- orthorhombic WMo [Cmme], -1.6% biaxial strain in the (001) plane: r²SCAN density of states within about 0.2 eV of the Fermi energy 0.488 states/eV per atom, avg. in-plane stress (+ = tension) -8.673 GPa
- Ca2GaIn [Amm2]: GGA-PBEsol calculated electronic band gap 0.00 eV